Computed values

With transition-state theory on ωB97M-V//r²SCAN+rVV10, we obtain for the reaction [C2H3O2]* + Ru(EtCp)2 → EtCp* + [C2H3O2]Ru(EtCp)* (Ru(EtCp)2 = bis(ethylcyclopentadienyl)ruthenium) at a full inhibitor layer of acetic acid (bound by AcOH + OH* → C2H3O2* + H2O; 6.7 per nm²), less one molecule per cell, on amorphous HfO₂ film surface with an areal OH density of 6.7/nm² (lateral cell area 1.19 nm², under 10 Pa of gas) (remark: not checked against measurements; from a constrained structure, not a true saddle; one patch of a glass that a learned potential made; the final products' energy is unknown; with estimated vibrations) a log10 of the net rate per site in s⁻¹, ignoring competing reactions (150 °C) of -49.7, a log10 of the net rate per site in s⁻¹, ignoring competing reactions (250 °C) of -40.5 and a log10 of the net rate per site in s⁻¹, ignoring competing reactions (350 °C) of -34.3.
Calculations on the reaction F* + aniline → NHPh* + HF on amorphous SiO₂ surface with 4.1 F atoms per nm² (lateral cell area 1.45 nm², under 10 Pa of gas) with transition-state theory on optB88-vdW//r²SCAN+rVV10 (remark: r2SCAN+rVV10 missed its lab check on sticking probabilities; one patch of a glass that a learned potential made; the slab has a lower form) yield a log10 of the net rate per site in s⁻¹, ignoring competing reactions (150 °C) of -8.7, a log10 of the net rate per site in s⁻¹, ignoring competing reactions (250 °C) of -7.3, a log10 of the net rate per site in s⁻¹, ignoring competing reactions (350 °C) of -6.3 and a log10 of the net rate per site in s⁻¹, ignoring competing reactions (450 °C) of -5.5.
Calculations on the reaction [C4H9S]* + AlCl3 → Cl* + [C4H9S]AlCl2* at a full inhibitor layer of butanethiol (bound by BuSH → C4H9S* + ½ H2; 5.7 per nm²), less one molecule per cell, on pristine Ru(0001) (lateral cell area 1.57 nm², under 10 Pa of gas) with transition-state theory on r²SCAN+rVV10 (remark: not checked against measurements; a higher saddle may lie on the way; an unconfirmed saddle; the product can fall back, so it assumes a further step that takes 1 s; the separated products may be too high; with estimated vibrations) yield a log10 of the net rate per site in s⁻¹, ignoring competing reactions (150 °C) of -8.4, a log10 of the net rate per site in s⁻¹, ignoring competing reactions (250 °C) of -6.8 and a log10 of the net rate per site in s⁻¹, ignoring competing reactions (350 °C) of -5.7.
Calculations on the reaction [C4H9S]* + Hf(OiPr)4 → OiPr* + [C4H9S]Hf(OiPr)3* (Hf(OiPr)4 = tetraisopropoxohafnium) at a full inhibitor layer of butanethiol (bound by BuSH → C4H9S* + ½ H2; 6.1 per nm²) on pristine Cu(111) (lateral cell area 1.48 nm², under 10 Pa of gas) with transition-state theory on optB88-vdW//r²SCAN+rVV10 (remark: not checked against measurements; a higher saddle may lie on the way; a product has no bond to the surface, and might desorb; a surface atom is drawn up, over an unknown barrier; an inhibitor lifts off the surface, over an unknown barrier; an unconfirmed saddle; the product can fall back, so it assumes a further step that takes 1 s; the separated products may be too high; with estimated vibrations) yield a log10 of the net rate per site in s⁻¹, ignoring competing reactions (150 °C) of -33.2, a log10 of the net rate per site in s⁻¹, ignoring competing reactions (250 °C) of -30.2 and a log10 of the net rate per site in s⁻¹, ignoring competing reactions (350 °C) of -28.1.